Simulation summary

When a selenium atom occupying an oxygen lattice site in bixbyite diindium trioxide [Ia-3] (q = 0) is calculated with r2SCAN meta-GGA, the In Bader charge (one atom, 2.4 Å from the defect center) is 1.79 e, the avg. Bader charge (2 In sites, 2.5 Å from defect center) is 1.82 e, the In Bader charge (one atom, 2.6 Å from the defect center) is 1.81 e, the O Bader charge (one atom, 2.8 Å from the defect center) is -1.28 e, the O Bader charge (one atom, 2.9 Å from the defect center) is -1.29 e and the avg. Bader charge (3 O sites, 3.1 Å from defect center) is -1.29 e.

We ran r2SCAN meta-GGA on an oxygen self-interstitial in InGaZnO$_{4}$ (indium gallium zinc oxide) [P2/m] (row arrangement of Ga and Zn, net charge 0, at the O position 1.94 Å from 1 Ga and 2.21 to 2.23 Å from 3 In) and found that its avg. Bader charge (2 In sites, 3.0 Å from defect center) is 1.94 e, its avg. Bader charge (2 O sites, 3.1 Å from defect center) is -1.28 e, its avg. Bader charge (2 Zn sites, 3.1 Å from defect center) is 1.33 e, its O Bader charge (one atom, 3.4 Å from the defect center) is -1.30 e, its O Bader charge (one atom, 3.8 Å from the defect center) is -1.31 e and its O Bader charge (one atom, 3.9 Å from the defect center) is -1.30 e.

We ran r2SCAN meta-GGA on a carbon atom occupying a phosphorus lattice site in InP (indium monophosphide) (q = -1) and found that its avg. Bader charge (4 In sites, 2.2 Å from defect center) is 0.89 e and its avg. Bader charge (12 P sites, 4.1 Å from defect center) is -0.84 e.

We ran r²SCAN (VASP) on In substituting for Al at the (111) coherent twin boundary in Al (aluminium) [Fm-3m] and found that its Bader charge of In at the site nearest the fault plane is -0.8 e, its minimum In–Al separation for the site nearest the fault plane is 2.885 Å, its distance of the In atom from its nominal position when occupying the site nearest the fault plane is 0.00 Å, its net atomic charge of In from Bader analysis, far from the fault is -0.8 e, its minimum In–Al distance far from the fault plane is 2.884 Å and its off-center displacement of In far from the fault is 0.00 Å.

When an In atom adsorbed on free-standing defective graphene with a tetravacancy, one C and its first-neighbour shell being absent (relaxed adsorption geometry) is calculated with r²SCAN+rVV10, the Bader effective charge of In, positive for electron loss is 0.66 e, the atomic moment of indium by Hirshfeld analysis is 0.00 μ_B, the net spin moment is 0 μ_B and the r$_{min}$(In–C) is 2.61 Å.

When a carbon atom occupying an arsenic lattice site in CuAu-I ordered InGaAs$_{2}$ [P-4m2] (In and Ga in alternate (001) planes (the real alloy is mostly random), charge -1, atom: In with 1 C at 2.26 Å and 3 As at 2.66 to 2.69 Å, 2.3 Å from the defect) is calculated with r2SCAN meta-GGA, the ground-state partial charge on indium from Bader analysis is 0.82 e and the Δq$_{Bader}$(In) relative to the pristine bulk is 0.11 e.